DFT results

| crystal | case | theory | ⟨d(Li–Se)⟩ over 2 neighbours for the defect's Li with the shorter nearest Se separation (64-site supercell, one k-point) [Å] | mean distance from Li to 3 Se neighbours for the defect's Li with the longer distance to its nearest Se, 64-site cell, one k-point [Å] |
|---|---|---|---|---|
| zinc-blende ZnSe | pair made of substitutional Li on the Zn site and substitutional Li on the Zn site, charge state 0, Cs symmetry | HSE06 at r²SCAN's lattice | 2.360 | 2.424 |